Simulation summary

crystal  symmetry  case  theory  remark  result
silicon–bromine bond cleavage by HF in aqueous media on a halogen-etched silicon surface modeled as a SiH2(SiH3)–Br cluster  -  3 further explicit waters, etchant at 1 mol/L, associative path  ωB97M-V/SMD//B3LYP-D4  this method missed its lab check  electronic energy of the entrance-channel complex relative to the separated-reactant asymptote -20.9 kJ mol⁻¹; ΔE_elec of TS1 (Si–F formation, 2 H transfers) vs. separated reactants -19.7 kJ mol⁻¹; ΔEel(separated reactants → intermediate adduct) -58.8 kJ mol⁻¹; electronic energy change from the isolated reactants to the product complex -75.3 kJ mol⁻¹
α-cristobalite SiO2(101) terminated by 4.9 non-geminal single silanol groups per nm²  -  reaction La-O-H* + HfCl4 → La-O-HfCl3* + HCl (next cycle's ligand exchange; following O-H* + LaCp3 → O-La(C5H5)2* + CpH and then O-La(C5H5)2* + H2O → O-La(C5H5)(OH)* + CpH and then O-La(C5H5)(OH)* + H2O → O-La(OH)2* + CpH; the grafted La is bonded to two O and two OH of the surface), 1.63 nm² cell  r²SCAN+rVV10  other bonds change too; the reference surface relaxed to a lower form  zero-point vibrational contribution to the activation energy out of the adsorbed precursor state -0.13 eV; ZPE correction to the apparent activation barrier, measured from the separated reactants -0.07 eV; zero-point vibrational contribution to the energy of reaction, from isolated reactants to isolated products -0.10 eV
gaseous B(PH3)⁺  -  singlet, cation of: (phosphine)boron  ωB97X-D3(BJ)  -  stockholder (Hirshfeld) charge on B 0.37 e; phosphine Hirshfeld charge 0.63 e
B4C  Cm  substitutional Si impurity at the C site, on the 2a site with 6 B neighbours at a mean 1.74 Å  DD-RSH-CAM  -  nearest-neighbour Si–B distance, charge state 0 1.82 Å; off-centre displacement of the Si atom at charge 0 0.19 Å; nearest-neighbour Si–B distance, charge state -2 1.87 Å; off-centre displacement of the Si atom at charge -2 0.35 Å
gaseous GeF4  -  name: germanium tetrafluoride  ωB97M-V//ωB97X-D3(BJ)  not checked against measurements  vertical electron affinity 0.20 eV; AEA 1.50 eV; first VDE of the corresponding monoanion 3.68 eV
isolated slab with 6 metal-atom layers built from bulk P21/c HfO2 in the (100) orientation  -  with 1 H2O taken up on each face per 27 Å² cell  r²SCAN+rVV10  not checked against measurements  average Bader charge per cation in cation layer 1 from each surface, both sides averaged 2.62 e; average Bader charge per cation in cation layer 2 from each surface, both sides averaged 2.65 e; average Bader charge per cation in cation layer 3 from each surface, both sides averaged 2.65 e
the gas-phase dissociative ionization e⁻ + IrCp(CO)(PH3) → Ir(CO)(PH3) + Cp⁺ + 2 e⁻  -  -  B2GP-PLYP-D3(BJ)//ωB97X-D3(BJ)  not checked against measurements  thermochemical reaction threshold ΔE(0 K) 12.36 eV
reaction Ru(CH2CHCHCH2)(PhEt)* → Ru(CH2CHCHCH2)* + PhEt* on Ru(0001) precovered with 0.6 PhEt per nm²  -  1.59 nm² cell, PhEt: ethylbenzene  RPBE//rev-vdW-DF2  the clean surface was searched harder than the layer  transition-state energy relative to that on the clean surface, both referenced to the gas phase 0.83 eV
isolated slab with 5 metal-atom layers built from bulk P21/c ZrO2 in the (010) orientation  -  bare  r²SCAN+rVV10  this method missed its lab check; it may have no barrier to the lower form; only metastable  deviation of the cation interplanar spacing d_1,2 from its bulk value (planes indexed from the higher-vacuum-level surface) -7.9 %; deviation of the cation interplanar spacing d_2,3 from its bulk value (planes indexed from the higher-vacuum-level surface) 1.7 %; deviation of the cation interplanar spacing d_3,4 from its bulk value (planes indexed from the higher-vacuum-level surface) 0.1 %; deviation of the cation interplanar spacing d_4,5 from its bulk value (planes indexed from the higher-vacuum-level surface) 0.4 %
β-Ga2O3  -  substitutional Fe impurity at the Ga site, on the Ga site with 6 O neighbours at a mean 2.00 Å, net spin 5 μB at charge 0 and 4 μB at charge -1  r²SCAN  one charge would lose its carrier to a band; the host also self-traps holes; this level is far from its measurements; such values missed their lab check  PL FWHM (0 K, hole capture, initial charge -1) 0.53 eV
W48Si12N40 with an amorphous structure  -  melt-quenched, atoms at rest  LDA + Kubo-Greenwood on PBEsol geometries  the same calculation in r2SCAN missed its lab check on glasses; a learned potential made the glass  residual resistivity ρ0 243 μΩ·cm
decomposition of chemisorbed or physisorbed CH2CCCHCHC to surface-bound CHCCCHCHC and H on Ni/Si-terminated NiSi(111)  -  -  optB88-vdW//rev-vdW-DF2  the same calculation in rev-vdW-DF2 missed its lab check  barrier height from the adsorbed reactant to the transition state 1.50 eV
CaSi  Cmcm  0.2 at.% excess Ca  RPBE + transition-state theory with r²SCAN vibrations  the same calculation in r2SCAN missed its lab check on diffusion in compounds; a lower path may exist  activation energy for net-transport (not tracer) diffusion of Si along the a axis at 300 °C 2.20 eV; lg D of Si parallel to a at 100 °C, mass-transport diffusivity rather than tracer diffusivity, D in cm² s⁻¹ -36.4; lg D of Si parallel to a at 300 °C, mass-transport diffusivity rather than tracer diffusivity, D in cm² s⁻¹ -25.9; lg D of Si parallel to a at 400 °C, mass-transport diffusivity rather than tracer diffusivity, D in cm² s⁻¹ -23.0
missing O atom near the interface of amorphous Al2O3 with amorphous InGaZn4O7  -  1.0 Å into the amorphous InGaZn4O7 from interface 1, at a site bonded to 1 Al + 2 Ga + 1 Zn  HISS  one site in one model; one charge is only metastable; the glass itself may hold the carrier; not converged with the cell's size; a lower structure may be missing; the same calculation in HSE06 missed its lab check  E(+2/+1) − EV, with EV of amorphous InGaZn4O7 3.76 eV
unsupported (001) nanosheet of 6 cation layers taken from the θ polymorph of Al2O3 (C2/m)  -  indexed on a 11.8 × 2.9 × 5.6 Å cell, 2×1 cell, with 2 HCl taken up on each face per 34 Å² cell  one-shot HSE06 on r²SCAN+rVV10 orbitals and geometries  not checked against measurements; sensitive to the arrangement of H; the k-mesh can miss a band edge  electron affinity E_vac − EC (bulk EC, avg. of both faces) 2.55 eV
Mo(110) (clean surface)  -  MoCl5 adsorbed on a full inhibitor layer of 2,2,6,6-tetramethyl-3,5-heptanedione (enol) (bound by Hthd → C11H19O2* + ½ H2; 1.3 per nm²), 1.54 nm² cell, gas at 10 Pa  transition-state theory on rev-vdW-DF2//r²SCAN+rVV10  not checked against measurements; its electronic state is in doubt; with estimated vibrations  log10 of the equilibrium site occupancy (fraction of sites) by the intact molecule at 400 °C, neglecting reactions 0.0
4H-SiC(0001) slab whose top-layer Si atoms are each capped with a single H  -  etch step (*C)3SiH + HF(g) + H2O(g) → (*C)3SiF + H2(g) + H2O(g) (HF replacing H, with H2O as the proton's relay), 0.98 nm² cell  rev-vdW-DF2//r²SCAN+rVV10  not checked against measurements; on the hexagonally stacked one of this polytype's two terraces  co-adsorption energy of the two reactant molecules (negative if bound) -0.61 eV; overall reaction energy (isolated reactants to isolated products) -1.27 eV; adsorbed product complex energy with respect to the isolated reactants -1.51 eV; desorption energy E_des of both gas-phase products 0.24 eV
bulk MgF2  P42/mnm  etch reaction MgF2(s) + HI(g) → MgFI(g) + HF(g)  HSE06-D3(BJ)//r²SCAN+rVV10  only r2SCAN+rVV10 has a lab check's verdict  total reaction energy per atom removed 3.85 eV
β-Mo2N(001) surface reaction NH3(ad) + F(ad) → NH2(ad) + HF(ad) (Mo/N termination)  -  -  harmonic transition-state theory on rev-vdW-DF2  this method missed its lab check on barriers; the program warned about an electronic state; a lower minimum lies just before the saddle  common logarithm of the rate constant of the forward reaction in s⁻¹ per site, at 200 °C and unit coverages -0.7; common logarithm of the rate constant of the forward reaction in s⁻¹ per site, at 300 °C and unit coverages 1.5; common logarithm of the rate constant of the forward reaction in s⁻¹ per site, at 400 °C and unit coverages 3.1
pristine (100) face of TiN  -  ordered monolayer of the amine C8H19N (R-NH2 → RNH2*, R = octyl), 4.48 molecules per nm², 2 per cell  optB88-vdW on rev-vdW-DF2 geometries  this kind of calculation missed its lab check; such changes were mostly too negative; noisy by about 0.05 eV  work function change upon coating -1.57 eV
LuPt2Si  Pnma  r2SCAN structure, axes c < b < a  LAK  -  areal ballistic conductance for transport normal to the (001) plane 0.397 ×10¹⁵ S/m²; areal ballistic conductance for transport normal to the (100) plane 0.249 ×10¹⁵ S/m²; areal ballistic conductance for transport normal to the (010) plane 0.392 ×10¹⁵ S/m²; areal ballistic conductance for transport normal to the (110) plane 0.316 ×10¹⁵ S/m²; areal ballistic conductance for transport normal to the (101) plane 0.347 ×10¹⁵ S/m²; areal ballistic conductance for transport normal to the (011) plane 0.364 ×10¹⁵ S/m²
near-interfacial H_i defect in an a-Al2O3/a-InGa3Zn2O8 stack  -  3.0 Å into the amorphous InGa3Zn2O8 from interface 2, bonded to 1 O at charge +1, bonded to 1 Ga + 1 In at charge -1, Fermi level at the VBM of amorphous InGa3Zn2O8, against H2 molecules  HSE  one site in one model; not converged with the cell's size; not checked against measurements  ΔHf (q = -1) 4.45 eV
transition state of the gas-phase reaction Mo(MeCp)(CO)2(NO) + Si(NH2)4 → Mo(NH2)(CO)2(NO) + Si(NH2)3(cyclo[C(CH3)CHCHCHCH])  -  singlet path, step 2 of 2; second reactant: a molecular model of an amino group; surface modeled: silicon nitride  ωB97X-D3(BJ)  another of the model's groups binds in the highest saddle, which may lie too low  r_Si–C (bond formed during the reaction) 1.90 Å; Si-C Mayer bond order (bond formed by the reaction) 0.88
diamond cubic Si  Fd-3m  Fe in an interstitial position adjacent to a substitutional Sn impurity, charge +1, spin 3/2, about C2v symmetry, nucleus: Si with 4 Si at 2.34 to 2.41 Å and 1 Fe at 2.77 Å, 2.77 Å from the atom with the most spin, mean of 4 alike  PBEsol on HSE06 geometries  -  spin density integrated over the atom's Voronoi cell 0.003 electrons
elementary step Si3H8* → SiH3SiH2* + SiH3* on CoSi(100) with mixed Co/Si termination  -  -  rev-vdW-DF2  not checked against measurements; an adsorbate has partly split  reaction energy with each species adsorbed separately -0.33 eV
gaseous SnCl(PMe3)  -  name: chloro(trimethylphosphine)tin  ωB97M-V//ωB97X-D3(BJ)  not checked against measurements; a ground state's spin is unsure  adiabatic electron affinity (anion is a weakly bound complex of fragments) 0.66 eV
low-density amorphous InGaZnO4 (5.53 g/cm³)  -  Ga atom (bonded to 5 O at 1.88 to 2.00 Å), defect-free, quenched sample 3  r²SCAN with semicore states  such values missed their lab check; a learned potential made the glass; the sign means little, as η is near 1  nuclear quadrupole coupling constant C_Q of ⁷¹Ga -11.2 MHz
3C-SiC (F-43m) with Sn on 1.56% of the Si sites (7.6×10²⁰ cm⁻³)  -  periodic array of neutral dopants, at the undoped r2SCAN lattice, no spin-orbit coupling  r²SCAN  not checked against measurements  dopant-induced VB edge shift (host-core reference) 0.015 eV; remaining spectral weight at the top of the valence band 95 %; Sn contribution to the valence band maximum 1.9 %; change in CBM energy due to doping, with the host atom cores as reference 0.009 eV; CBM spectral weight 99 %; fraction of the conduction band edge state on tin 2.0 %
reaction Ni(Me-amd)2* → Ni(Me-amd)* + Me-amd* on Ni-terminated δ-Ni2Si(100) (axes b < a < c) precovered with 6.4 CH3 per nm²  -  1.57 nm² cell, Me-amd: N,N'-dimethylacetamidinate  harmonic transition-state theory on optB88-vdW//rev-vdW-DF2  the same calculation in rev-vdW-DF2 missed its lab check on clean surfaces' barriers; the surface itself rearranges; the layer rearranges into a higher form than its reference, and a lower one may exist; the barrier may be too high, as the path starts above the reactants' lowest state; the saddle has no imaginary mode on a rigid slab; DFT didn't follow the whole path; the saddle is mainly another motion than the bond's breaking; may be too fast, as any rise to the separated fragments isn't counted  log10 of the forward rate constant in s⁻¹ at 200 °C 2.9; log10 of the forward rate constant in s⁻¹ at 300 °C 4.5; log10 of the forward rate constant in s⁻¹ at 400 °C 5.7
polar orthorhombic (Pca21) Hf0.5Zr0.5O2 with Gd on 3.12% of the cation sites, Ga on 3.12% of the cation sites and compensating vacancies on 1.56% of the O sites  -  stress-free, one quasi-random Hf15Zr15GdGaO63 cell, uniform polarization reversal with oxygen crossing the cation planes, through Pbcm  DFT-LDA  the same calculation in r2SCAN+rVV10 missed its lab check; real films switch at far lower fields  forward intrinsic coercive field (maximum-slope estimate from the switching path) 16.3 MV/cm; intrinsic Ec from the steepest slope of the path (backward) 15.7 MV/cm
ZrO2, tetragonal, S.G. P42/nmc, 6.25% of cation sites occupied by Ti  -  clamped to the polar phase's (111) plane at 0% biaxial strain, in its own lowest orientation, one quasi-random Zr30Ti2O64 cell  r²SCAN  the same calculation in r2SCAN+rVV10 missed its lab check  film energy relative to the polar orthorhombic phase (Pca2_1) film 18.7 meV per formula unit
single Bi atom on freestanding pristine monolayer 1H-NbS2  -  -  rev-vdW-DF2  the same calculation in r2SCAN+rVV10 missed its lab check  adsorption energy at the most stable site, relative to the isolated atom (positive = bound) 2.84 eV; ΔETS for atom permeation, referenced to the gas-phase atom 2.35 eV; energy at the most stable site relative to bulk Bi -0.06 eV; transition-state energy for passing through the sheet, relative to bulk Bi 5.13 eV